| Crystal | Symmetry | System | Functional | Remark | Result |
|---|---|---|---|---|---|
| diamond-cubic Ge | Fd-3m | Sb on Ge's site next to interstitial O, at the measured lattice, charge +1, atom: Ge with 1 O at 1.79 Å, 2 Ge at 2.41 to 2.42 Å and 1 Sb at 2.60 Å, 1.8 Å from the defect | r²SCAN ΔSCF | such values missed their lab check; one k-point can split like atoms by about 0.3 eV; it made Ge-O's shifts about four times too small | core-level Ge 2p binding-energy shift (relative to the perfect crystal) 0.66 eV |
| reaction Al(N(CH3)2)2(CH3O)* → Al(N(CH3)2)(CH3O)* + N(CH3)2* on Al-terminated D023-ZrAl3(110) | - | - | harmonic transition-state theory on r²SCAN+rVV10//rev-vdW-DF2 | the same calculation in rev-vdW-DF2 missed its lab check on barriers | log10 of the forward rate constant in s⁻¹ (200 °C) 5.2; log10 of the forward rate constant in s⁻¹ (300 °C) 6.9; log10 of the forward rate constant in s⁻¹ (400 °C) 8.0; log10 of the backward rate constant in s⁻¹ (300 °C, per site at unit coverages) 6.0; log10 of the reaction probability per collision from the gas (300 °C) 0.0 |
| 4H-SiC | - | Pd_Si, 4H, hexagonal Si site, charge state +2 | r²SCAN | - | on-site force constant of Pd (softest direction) 16.0 eV/Å²; on-site force constant of Pd (intermediate direction) 16.3 eV/Å²; on-site force constant of Pd (stiffest direction) 16.3 eV/Å² |
| a shorted capacitor of polar (Pca21) ZrO2 (001) between Co-ended CoSi2(001) electrodes | - | 8 cation planes thick, fluorite-type CoSi2 strained to fit the film, abrupt single-domain model, polarization counted from cubic fluorite, polarized from bottom to top, with one O moved from the film's outermost layer into the electrode at the bottom interface, one per 53 Å², neutral cell, planes counted from the interface that the polarization points away from | r²SCAN+rVV10 | not checked against measurements | defect-induced band shift relative to the Fermi level in cation plane 1 -0.12 eV; defect-induced band shift relative to the Fermi level in cation plane 2 -0.25 eV; defect-induced band shift relative to the Fermi level in cation plane 3 -0.26 eV; defect-induced band shift relative to the Fermi level in cation plane 4 -0.19 eV; defect-induced band shift relative to the Fermi level in cation plane 5 -0.14 eV; defect-induced band shift relative to the Fermi level in cation plane 6 -0.09 eV |